Simulation summary

ordered Ba2Zn0.75Hg0.25As0.5P1.5 [P1]
functional: DFT-PBEsol
volumetric mass density: 5.144 g/cc
mean nearest-neighbour distance: 2.751 Å
lattice constant a: 8.660 Å
b-axis length: 8.936 Å
unit-cell parameter c: 8.998 Å
mean interatomic distance between mercury and its 4 nearest neighbouring atoms: 2.791 Å

ordered Sn0.2Ge0.8 [I41/a]
functional: DFT-r2SCAN
lattice constant a: 9.252 Å
unit-cell parameter c: 5.865 Å
volumetric mass density: 5.415 g/cc
mean nearest-neighbour distance: 2.500 Å
shortest distance between non-H atoms: 2.464 Å